Computed values

HSE06 gives hcp platinum (remark: without LO-TO splitting) a highest-frequency Γ mode without LO–TO splitting of 176 cm⁻¹.
LDA predicts that TeSO6 (space group R-3) (at the lattice parameters of TeSeO6) (remark: without LO-TO splitting) has a highest-frequency Γ mode without LO–TO splitting of 710 cm⁻¹.
PET-OMat-S (machine-learned potential) gives M'-type gadolinium tantalate (+4.5% shear deformation between [010] and [100]) (remark: without LO-TO splitting) a highest-frequency Γ mode without LO–TO splitting of 782 cm⁻¹.
PBEsol gives ScZrNi2 (space group Fm-3m) (remark: without LO-TO splitting) a highest-frequency Γ mode without LO–TO splitting of 241 cm⁻¹.
r2SCAN gives antiperovskite Cr3GaN (space group Pm-3m) (remark: without LO-TO splitting) a highest-frequency Γ mode without LO–TO splitting of 696 cm⁻¹.
r2SCAN gives BaCu2GeS3Se (space group P1) ((100) in-plane biaxial strain of -1%) (remark: without LO-TO splitting) a highest-frequency Γ mode without LO–TO splitting of 385 cm⁻¹.
PBEsol gives Rh3Cd (space group P63/mmc) (remark: without LO-TO splitting) a highest-frequency Γ mode without LO–TO splitting of 232 cm⁻¹.
MACE-MPA-0 (machine-learned potential) predicts that PtAu2Zn (space group I-4m2) (remark: without LO-TO splitting) has a highest-frequency Γ mode without LO–TO splitting of 143 cm⁻¹.
rVV10 predicts that GeSbTe3 (space group R3m) (-2.4% [1-100] uniaxial strain) (remark: without LO-TO splitting) has a highest-frequency Γ mode without LO–TO splitting of 171 cm⁻¹.
rVV10 gives Ge2SSe2Te (space group P3m1) (remark: without LO-TO splitting) a highest-frequency Γ mode without LO–TO splitting of 319 cm⁻¹.
r2SCAN predicts that Rb2TlSbO4 (space group Imm2) (remark: without LO-TO splitting) has a highest-frequency Γ mode without LO–TO splitting of 744 cm⁻¹.
r2SCAN gives HfSn2 (space group Cmcm) ((001) in-plane biaxial strain of -2.25%, no out-of-plane cell relaxation) (remark: without LO-TO splitting) a highest-frequency Γ mode without LO–TO splitting of 192 cm⁻¹.